DFT results

compound & case & method & remark & decadic logarithm of the rate of passage over the barrier (s⁻¹ per empty site) starting from gas at 1 Torr and 100 °C & decadic logarithm of the rate of passage over the barrier (s⁻¹ per empty site) starting from gas at 1 Torr and 200 °C & decadic logarithm of the rate of passage over the barrier (s⁻¹ per empty site) starting from gas at 1 Torr and 300 °C & decadic logarithm of the rate of passage over the barrier (s⁻¹ per empty site) starting from gas at 1 Torr and 400 °C \\
\hline
α-cristobalite SiO$_2$(101) slab with 4.9 single Si–OH groups per square nanometer of surface & reaction O-AlMeCl* + H → O-AlMe* + HCl (ligand's removal by a hydrogen atom; following O-H* + AlMe2Cl → O-AlMeCl* + CH4; the grafted Al is bonded to one O and one OH of the surface), 1.63 nm² cell & transition-state theory on r2SCAN+rVV10 & not checked against measurements & -8.7 & -5.7 & -3.7 & -2.4 \\